Task: estimate the a learned potential result for amorphous Al50Si25Ta25 oxide.
Answer: volumetric mass density 3.995 g/cm^3, atom density 72.23 atoms/nm³ and mean cation coordination number 4.474

Q: What does r²SCAN with HSE06's shift give for amorphous HfO2–Y2O3–Al2O3 (58.2 mol% HfO2, 27 mol% Y2O3, 14.9 mol% Al2O3) (remark: a learned potential made the glass)?
A: The calculated Tauc band gap is 5.62 eV and the index of refraction (n) for 633 nm light is 1.982.

Q: What does r²SCAN+rVV10 give for amorphous In18Ge5Te54Se23 (at.%) (remark: a learned potential made the glass)?
A: The volumetric mass density is 5.577 g/cm^3, the Young modulus is 21.6 GPa, the mean coordination number (MCN) is 2.92, the average bond distance is 2.753 Å and the formation energy relative to the pure elements is -0.174 eV atom⁻¹.

Task: estimate the r²SCAN+rVV10 result for amorphous Al2O3-Y2O3 (molar ratio 62:38) (remark: a learned potential made the glass).
Answer: volumetric mass density 4.032 g/cm^3, Young modulus 129 GPa, mean cation coordination number 5.19, average bond distance 2.030 Å and formation energy relative to the pure elements -3.48 eV atom⁻¹